Computed values

Pb₂Cr₃As₂O₂ (space group No. 119), -3% (001) biaxial strain, out-of-plane dimension fixed by TM => magnetic moment per atom 0.37 Bohr magnetons per atom
Al₈N₇As (space group No. 42) by PBEsol (remark: without LO-TO splitting) => ω_max(Γ) 711 cm-1
ZnInF₆ (space group No. 148), +1.2% uniaxial deformation along [0001] by r2SCAN => average volume per atom 13.1 Å³/atom
YTeF (space group No. 194) by PBEsol => calculated minimum direct band gap 0.834 eV
CoRu2Cu (space group P4/mmm) by r2SCAN+SOC => density of states within about 0.2 eV of the Fermi energy 1.173 states/eV per atom, largest atomic spin magnetic moment 1.433 Bohr magnetons, largest magnitude of the atomic orbital moment μL 0.057 Bohr magnetons
CdScPdNi (space group No. 216) by r2SCAN => average volume per atom 16.3 Å³/atom
RuFe₃Ga₄ (space group No. 123) by LDA => density of states within about 0.2 eV of the Fermi energy 1.067 states/eV per atom, near-EF spin polarization -54.96 %, largest atomic spin magnetic moment 0.766 Bohr magnetons
kotulskite (palladium monotelluride) (space group No. 194), [0001], [11̄00] shear strain component = +1.12% by r2SCAN => ⟨dNN⟩ 2.798 Å, shortest Pd–neighbor distance in the first coordination shell 2.796 Å, maximum first-shell bond length around palladium 2.870 Å
rock salt indium nitride by r2SCAN => shear modulus (VRH average) 109.3 GPa, Hill Young's modulus EH 274.0 GPa, C11 346.7 GPa, C12 77.85 GPa, C13 132.0 GPa, C33 293.6 GPa
FeNi3 (space group I4/mmm) by PBEsol => magnetic moment per atom 1.13 Bohr magnetons per atom [experimental value: FeNi3 (Cu3Au type, Pm-3m): saturation moment per atom 1.2 μB (0 K, ordered state)]
C₂₂H₁₂Se₄ (space group No. 2), keeping the C₂₂H₁₂S₄ lattice by rVV10 => CBM effective mass 1.75 m_0
TaNbS₄ (space group No. 160) by HISS+SOC => calculated band-gap energy 0.00 eV